Computed values

* NiSnZr2 (P21/m): DFT-r2SCAN mean distance between the tin site and the 2 closest atoms 2.622 Å